First-principles data

Compound, Case, Method, Remark, Ga 2p3/2 chemical shift referenced to the substrate's own Ga 2p3/2 line [eV]
a-InGaZnO4 with OH coverage of 6.9 nm⁻², "surface Ga atom (bonded to 3 O, and to O of the adsorbate; 1.1 Å below the adsorbate-free surface's top heavy atom) beside the adsorbed product of the step O-GaEt2* + H2O → O-GaEt(OH)* + C2H6 (earlier: GaEt3 binds at O-H and loses Et as C2H6), coverage 0.86 per nm²", PBEsol ΔSCF on r2SCAN+rVV10 geometries, "its lab check passed, but had no case like this; one small patch, and a learned potential made the glass; the surface is metastable, as it has a lower form; the product may have lower forms", 0.79